Computed values

Compound; System; Functional; Remark; Core-level Al 2p binding-energy shift (relative to the perfect crystal) [eV]; Initial-state part of the Al 2p shift (relative to the perfect crystal) [eV]; Final-state (screening) part of the Al 2p shift (relative to the perfect crystal) [eV]
cubic AlAs; nearest-neighbor C_As–Hᵢ pair, charge 0, atom: Al with 1 C at 2.02 Å and 3 As at 2.48 to 2.53 Å, 2.0 Å from the defect; r2SCAN ΔSCF; "such values missed their lab check, which had only other elements; one k-point can split like atoms by about 0.3 eV"; -0.07; -0.19; 0.12